DFT results

V_Sn⁰ in HfZrSn (space group #62) (24-atom cell, μ_i = μ_i(pure element)) was studied in vdW-DF2 (remark: doubtful: it includes the strain energy of another functional's geometry), where its defect formation energy equals 2.2 eV.
Within PET-OMat-S (machine-learned potential), Ba4Sr3CaBi4 (space group #121) is found to have a Hill-averaged shear modulus G_H of 12.30 GPa, a Hill Young's modulus E_H of 30.97 GPa, a highest phonon frequency at q = 0 for the cell used in the calculation of 149.5 cm^-1, a polycrystalline Poisson's ratio ν (Hill average) of 0.258, a polycrystalline longitudinal sound velocity of 2.631 km s⁻¹ and a transverse sound velocity v_t of the polycrystalline aggregate of 1.501 km s⁻¹.
Within PET-OMAD-S (machine-learned potential), Si_C⁰ in Ti4SiC2Sb (space group #187) (32-atom cell, μ_i = μ_i(pure element)) is found to have a defect formation energy of 3.1 eV.
Within rev-vdW-DF2, the (1 0 0) BaGa2Si2 surface (space group #63) (8.5 Å slab) is found to have a theoretical band gap of 0.0 eV.
Within r2SCAN+rVV10, Cd_Zn (next to 3 Hf, 8 Ni and 3 Zn) in HfNi3Zn2 (space group #164) (1/12 substitution) is found to have a DOS near E_F (about ±0.4 eV) of 0.572 states/eV per atom.
RuNi2Al3 (space group #164) was studied in HSE06 hybrid DFT, where its DOS near E_F (about ±0.4 eV) equals 0.376 states/eV per atom.
V_Ge⁰ in Ca2Cu3Ge (space group #194) (simulation box of 36 atoms) was studied in r2SCAN meta-GGA, where its DOS near E_F (about ±0.4 eV) equals 0.411 states/eV per atom.
CaRhNiSi2 (space group #119) was studied in r2SCAN+rVV10, where its average volume per atom equals 16 A^3/atom.
Zn_Al (site 1 of 5) in GaAl5P4As2 (space group #156) (x_Zn = 5%) was studied in DFT-LDA (remark: doubtful), where its net magnetic moment of the simulation cell (spin only) equals 0.422 μB and its largest local magnetic moment (spin contribution) equals 0.033 μB.
Cs2HfBr5I (space group #107) was studied in PET-OMat-S+D3(BJ) (machine-learned potential), where its c44 equals 8.12 GPa, its polycrystalline Poisson's ratio ν (Hill average) equals 0.284, its polycrystalline longitudinal sound velocity equals 2.049 km s⁻¹, its transverse sound velocity v_t of the polycrystalline aggregate equals 1.125 km s⁻¹ and its θ_D^el equals 111.8 K.
NaAg2Tl3S6 (space group #12) was studied in PBEsol+D3(BJ) (remark: doubtful: it includes the strain energy of another functional's geometry), where its energy relative to the composition-weighted average of AgTlS2 and NaTlS2 in their R-3m forms equals 12.97 meV atom⁻¹.
Within PBEsol+DMFT, Cu_Fe in full-Heusler Co2FeAl (x_Cu = 12.5%) is found to have a maximum PM-phase persistent d-shell moment of 2.547 μB and a maximum instantaneous local moment of a d shell of 2.765 μB.